{"formula": "C4H7N3S2", "sg": "P2_1/c", "xc": "rMS-RPBEl", "remark": "doubtful: the cells may differ in a second way, such as a distortion that only some of them made, so their differences needn't come from the stated change", "hole effective mass mh* harmonically averaged over directions [mₑ]": 1.567}